Computed values

Crystal & Space group & Theory & Result \\
\hline
ZrRhAs & F-43m & r2SCAN meta-GGA & bulk over shear modulus 2.51; longitudinal sound speed 5.54 km/s; transverse sound speed 2.82 km/s; mean sound speed 3.16 km/s; Debye temperature 355 K; minimum lattice thermal conductivity 0.88 W/(m K) \\
hexagonal PaHCl2 & P6_3/mmc & r2SCAN+rVV10 & mean Bader basin volume (Pa) 19.8 Å³; mean Bader basin volume (H) 6.4 Å³; mean Bader basin volume (Cl) 28.4 Å³ \\
monoclinic Ba2Sr2Ga3 & C2/m & r2SCAN meta-GGA & resistivity times mean free path along worst axis 51.9 ×10⁻¹⁶ Ω m² \\
monoclinic C15H15BrO3 & P2_1 & r2SCAN+rVV10 & electrons per atom (filled shells, C 2p) 2.8; band centre from the valence band top (filled shells, C 2p) -4.47 eV; electrons per atom (filled shells, H 1s) 0.7; band centre from the valence band top (filled shells, H 1s) -4.99 eV; electrons per atom (filled shells, O 2p) 4.4; band centre from the valence band top (filled shells, O 2p) -3.52 eV \\
tetragonal Fe3IrPd12 & P4/mmm & r2SCAN meta-GGA & plasma frequency 4.80 eV; rms Fermi velocity 4.31 ×10⁵ m/s; resistivity times mean free path 12.5 ×10⁻¹⁶ Ω m²; lowest plasma frequency 4.42 eV; highest plasma frequency 4.98 eV; resistivity times mean free path along best axis 11.4 ×10⁻¹⁶ Ω m² \\
trigonal Cs3AcNb2O8 & P-3m1 & r2SCAN meta-GGA & theoretical band gap 5.05 eV \\
orthorhombic GaSnSe3 & Cmc2_1 & r2SCAN+rVV10 & interband ε2 (3 eV) 6.9; interband ε2 (5 eV) 13 \\
monoclinic La4SiBiSe2 & P2/m & r2SCAN+rVV10 & absorption of a small sphere in water (400 to 700 nm) 13 μm²/μm³; absorption of a small sphere in water (700 to 1350 nm) 6.4 μm²/μm³ \\